First-principles data

Compound & Symmetry & Case & Method & Remark & Result \\
\hline
intermetallic Pd$_{2}$ZrGa(110) & Fm-3m & Pd$_{2}$ZrGa termination above Pd$_{2}$ZrGa & DFT (r2SCAN) & - & perpendicular relaxation of the outermost palladium atoms away from the slab's central plane -0.11 Å; perpendicular relaxation of the outermost zirconium atoms away from the slab's central plane 0.08 Å; perpendicular relaxation of the outermost gallium atoms away from the slab's central plane -0.09 Å \\
In3GaO6 & R-3 & Ga on In's site & r2SCAN with HSE06 band edges & - & number of unpaired electrons per defect of charge +2 0.00; number of unpaired electrons per defect of charge +1 1; number of unpaired electrons per defect of charge 0 0.00 \\
KBaYSi$_{2}$O$_{7}$ & P2$_{1}$/c & H at an interstitial site (H$_{\mathrm{i}}$), in the growth regime where the defect forms most readily & r2SCAN with HSE06 band edges & - & defect formation energy at mid-gap 1.58 eV \\
strontium tantalum oxide (Sr$_{3}$Ta$_{2}$O$_{8}$) & C2/c & (110) surface plane, SrO$_{2}$ termination above O, from the bulk band edges & DFT (r2SCAN) & - & ionisation energy 4.88 eV \\
HfO2 & Pca21 & La on Hf's site next to Ta on Hf's site & PBE0 & some electrons of La_Hf–Ta_Hf(-5) may be the host's own; La_Hf–Ta_Hf(-5) may not be converged; some electrons of La_Hf–Ta_Hf(-6) may be the host's own; La_Hf–Ta_Hf(-6) may not be converged & (5-/6-) thermodynamic transition level above the valence band edge 6.20 eV \\
SrCu2O3 & Cmmm & (110) surface, ending in half a plane of Sr over O, from the bulk band edges & DFT (r2SCAN) & - & electron affinity 2.30 eV \\
In$_{2}$GeS$_{4}$(100) & Pnma & S termination above Ge, from the bulk band edges & hybrid DFT (HSE06) & - & electron affinity 4.81 eV \\
two-layer pseudowollastonite (CaSiO$_{3}$) & - & Li replacing Ca (LiCa), 8f (0.09, 0.24, 0.5) & r2SCAN with HSE06 band edges & further charges may be stable & number of unpaired electrons per defect of charge 0 1; number of unpaired electrons per defect of charge -1 0.00 \\
YScO3 & Pnma & (001) surface, ending in 2 O over O, from the bulk band edges & hybrid DFT (HSE06) & - & electron affinity 0.42 eV \\
Ruddlesden-Popper SrLa$_{2}$Al$_{2}$O$_{7}$(101) & I4/mmm & a half layer of Sr termination above O, from the bulk band edges & hybrid DFT (HSE06) & - & ionisation energy 4.49 eV \\
MnSeO$_{4}$ & Pnma & neutral O monovacancy (VO), 8d site (0.13, 0.05, 0.34), O-rich conditions & r2SCAN+U & - & ΔM$_{tot}$ 0.0 Bohr magnetons \\
Ca2SnSe3 & P-3m1 & (10-12) surface, ending in Ca2SnSe3 over Ca2SnSe3, from the bulk band edges & r2SCAN+rVV10 & - & ionisation energy 4.04 eV \\
chalcopyrite ZnSiSb$_{2}$ & - & Si self-interstitial (Si$_{\mathrm{i}}$), in the growth regime where the defect forms most readily & r2SCAN+rVV10 with HSE06 band edges & - & formation energy (charge +2, Fermi level at VBM) 2.43 eV; formation energy (charge +1, Fermi level at VBM) 2.83 eV; formation energy (charge 0, Fermi level at VBM) 3.25 eV; formation energy (charge -1, Fermi level at VBM) 4.00 eV; formation energy (charge -2, Fermi level at VBM) 4.79 eV \\
wolframite-type InVO$_{4}$ & - & Cl replacing O (Cl$_{\mathrm{O}}$), 4g site at (0.25, 0.12, 0.61) & r2SCAN with HSE06 band edges & further charges may be stable & (+/0) thermodynamic transition level above the valence band edge 2.54 eV; (+/0) thermodynamic transition level below the conduction band edge 0.49 eV \\
strontium iridium oxide (Sr$_{3}$IrO$_{6}$) & P2$_{1}$/c & (10-1) surface plane, O termination above O & DFT (r2SCAN) & - & occupied surface-state energy relative to the VBM 0.56 eV; isotropic part of the surface stress tensor (positive for tension) -0.3 N/m \\
calcium lanthanum niobium oxide (Ca$_{2}$LaNbO$_{6}$) & R3 & O monovacancy (VO), Wyckoff site 9b, x = 0.07, y = 0.67, z = 0.28 & r2SCAN with HSE06 band edges & further charges may be stable & (2+/+) thermodynamic transition level above the valence band edge 3.50 eV; (2+/+) thermodynamic transition level below the conduction band edge 1.82 eV; (+/0) thermodynamic transition level above the valence band edge 4.20 eV; (+/0) thermodynamic transition level below the conduction band edge 1.13 eV \\
gallium aluminum phosphide (Ga$_{7}$AlP$_{8}$) & F-43m & neutral P monovacancy (VP), Wyckoff 16e, x = 0.88, y = 0.88, z = 0.88, phosphorus-rich growth conditions & DFT (r2SCAN) & - & unrelaxed E$_{form}$ 4.31 eV; ΔM$_{tot}$ 1 Bohr magnetons \\
Ni$_{2}$Si$_{0.5}$Fe$_{0.5}$O$_{4}$ & Fd-3m & randomly substituted solid solution & r2SCAN+U & - & mean abs. μ$_{spin}$ in Ni spheres 1.51 Bohr magnetons; mean abs. μ$_{spin}$ in Fe spheres 3.72 Bohr magnetons; mean abs. μ$_{spin}$ in O spheres 0.10 Bohr magnetons \\
KGeH$_{3}$ & P2$_{1}$/m & K self-interstitial (K$_{\mathrm{i}}$) & DD-RSH-CAM & - & (+/0) thermodynamic transition level above the valence band edge 3.94 eV; (+/0) thermodynamic transition level below the conduction band edge 0.18 eV \\
Na3As & P63/mmc & (0001) surface, ending in Na over NaAs, from the bulk band edges & DFT (r2SCAN) & - & electron affinity 2.10 eV \\
ThNI & P4/nmm & O replacing N (ON), in the growth regime where the defect forms most readily & r2SCAN+rVV10 with HSE06 band edges & - & formation energy (charge +1, Fermi level at VBM) -3.29 eV; formation energy (charge 0, Fermi level at VBM) 0.38 eV \\
zinc blende ZnS & - & Cl$_{\mathrm{i}}$ diffusion, charge state -1 & DFT (r2SCAN) & this method missed its lab check & migration energy barrier for 3D percolation 0.44 eV \\
Co0.75Zn0.25TiO3 & R-3 & random alloy & r2SCAN+U & - & avg. NN spacing (Co–O) 2.12 Å; avg. NN spacing (Zn–O) 2.13 Å \\
SrSbTe2F & P4/nmm & - & r2SCAN+rVV10 & - & atomic volume 28.2 A^3/atom \\
lanthanum aluminum oxide (La$_{3}$AlO$_{6}$) & Cmc2$_{1}$ & F replacing O (FO), Wyckoff position 8b at (0.16, 0.01, 0.27), most favourable chemical potential limit for the defect & r2SCAN with HSE06 band edges & further charges may be stable & formation energy (charge +1, Fermi level at VBM) -3.72 eV \\
silver gallium selenide (AgGaSe$_{2}$) & Pmn2$_{1}$ & (110) surface plane, Ag termination above Se & r2SCAN+rVV10 & - & surface energy σ 0.42 J/m^2 \\
lead titanium oxide (PbTi$_{3}$O$_{7}$) & P2$_{1}$/m & - & DFT (r2SCAN) & - & formation energy -2.98 eV atom⁻¹ \\
Si$_{2}$ON$_{2}$ & Cmc2$_{1}$ & N self-interstitial (N$_{\mathrm{i}}$) & hybrid DFT (HSE06) & - & (+/0) thermodynamic transition level above the valence band edge 0.99 eV; (+/0) thermodynamic transition level below the conduction band edge 5.60 eV; (0/-) thermodynamic transition level above the valence band edge 3.29 eV; (0/-) thermodynamic transition level below the conduction band edge 3.30 eV; (-/3-) thermodynamic transition level above the valence band edge 4.47 eV; (-/3-) thermodynamic transition level below the conduction band edge 2.12 eV \\
Cd(H2PO3)2·H2O & P-1 & (1-10) surface, ending in H (out of HO) over H, O (out of HO) and O, from the bulk band edges & r2SCAN+rVV10 & - & ionisation energy 7.67 eV \\
chalcopyrite ZnGeAs$_{2}$ & - & Ge-on-Zn antisite defect (GeZn), in the growth regime where the defect forms most readily & r2SCAN with HSE06 band edges & - & formation energy (charge +2, Fermi level at VBM) 0.08 eV; formation energy (charge +1, Fermi level at VBM) 0.82 eV; formation energy (charge 0, Fermi level at VBM) 1.81 eV; formation energy (charge -1, Fermi level at VBM) 3.58 eV; formation energy (charge -2, Fermi level at VBM) 4.73 eV \\
Ag$_{2}$CdSnSe$_{3}$S & Cm & F replacing Se (FSe), Wyckoff position 4b at (0.12, 0.24, 0.74), most favourable chemical potential limit for the defect & r2SCAN+rVV10 with HSE06 band edges & further charges may be stable & defect formation energy at mid-gap 1.10 eV \\
tantalum oxide (Ta$_{2}$O$_{5}$) & Cm & self-localized electron & DFT (r2SCAN) & - & self-trapping energy 0.27 eV; energy level below the conduction band minimum 0.66 eV; strain energy of the distorted lattice 0.39 eV \\